Calculations on AuAg2In4 [C2/m] with GGA-PBEsol yield a ρ_calc of 9.484 g/cm^3, a mean NN distance of 2.796 Å, an a-axis length of 13.04 Å, a unit-cell parameter b of 4.375 Å, a lattice parameter c of 5.644 Å and a lattice parameter β (conventional cell) of 108.5 °.
With r²SCAN, we obtain for BaAuZn2Ga [I4mm, no. 107] a ρ_calc of 7.989 g/cm^3, a mean NN distance of 2.782 Å, an a-axis length of 4.585 Å, a lattice parameter c of 10.57 Å and an avg. NN distance at the Ba site (16 neighbors) of 3.505 Å.
Calculations on Ge5S4Se6 [C2/m, no. 12] with r²SCAN+D3(BJ) yield a ρ_calc of 4.943 g/cm^3, a mean NN distance of 2.451 Å, an a-axis length of 13.54 Å, a unit-cell parameter b of 3.525 Å, a lattice parameter c of 13.58 Å and a lattice parameter β (conventional cell) of 90.31 °.
With r²SCAN, we obtain for MgZrCo2 [Fm-3m, no. 225] (ε_biax = +4.5% in the (110) plane) a ρ_calc of 6.393 g/cm^3, a mean NN distance of 2.634 Å, a shortest Co–neighbor distance in the first coordination shell of 2.633 Å, a longest Co bond length in the first coordination shell of 2.772 Å and a relative change in the (110) interplanar spacing of -3.239 %.
Calculations on TaS2 (tantalum(IV) sulfide) [Pa-3, no. 205] with r²SCAN+D3(BJ) yield a ρ_calc of 7.401 g/cm^3, a mean NN distance of 2.473 Å, an a-axis length of 6.036 Å and a closest interatomic contact involving tantalum of 2.473 Å. When TaS2 (phase not stated) is measured, the density is 6.86 g/cm³.
Calculations on BaPbHgO2Cl2 [Cm, no. 8] with r²SCAN yield a ρ_calc of 6.508 g/cm^3, a mean NN distance of 2.472 Å, an a-axis length of 11.82 Å, a unit-cell parameter b of 4.075 Å, a lattice parameter c of 8.026 Å and a lattice parameter β (conventional cell) of 121.2 °.
Calculations on Cd5BeS3Te3 [Cm, no. 8] with HSE yield a ρ_calc of 5.242 g/cm^3, a mean NN distance of 2.496 Å, an a-axis length of 16.07 Å, a unit-cell parameter b of 4.297 Å, a lattice parameter c of 9.970 Å and a lattice parameter β (conventional cell) of 105.0 °.
Calculations on Ta2Mo5Co [Pmmm, no. 47] with r²SCAN yield a ρ_calc of 11.96 g/cm^3, a mean NN distance of 2.688 Å, an a-axis length of 3.185 Å, a unit-cell parameter b of 4.444 Å, a lattice parameter c of 8.837 Å and an avg. NN distance at the Ta site (14 neighbors) of 2.910 Å.
With r²SCAN, we obtain for Hf2CN [I4_1/amd, no. 141] a ρ_calc of 13.29 g/cm^3 and a mean NN distance of 2.271 Å.
Calculations on Cr3Te2Se2 [C2/m, no. 12] with r²SCAN yield a ρ_calc of 5.908 g/cm^3, a mean NN distance of 2.621 Å, an a-axis length of 12.62 Å, a unit-cell parameter b of 3.742 Å, a lattice parameter c of 6.833 Å and a lattice parameter β (conventional cell) of 97.43 °.
Calculations on Sc2Hf2O7 [Fd-3m] with r²SCAN yield a ρ_calc of 7.074 g/cm^3, a mean NN distance of 2.085 Å, an a-axis length of 10.16 Å and an avg. NN distance at the Hf site (6 neighbors) of 2.042 Å.
With rev-vdW-DF2, we obtain for P (phosphorus) [P4_2/mnm, no. 136] a ρ_calc of 2.885 g/cm^3, a mean NN distance of 2.089 Å, an a-axis length of 3.526 Å, a lattice parameter c of 5.736 Å and a mean first-shell distance ⟨R⟩ for the P site of 2.089 Å. In experiments on P (α white, I-43m), the density is 1.83 g/cm³ (293 K).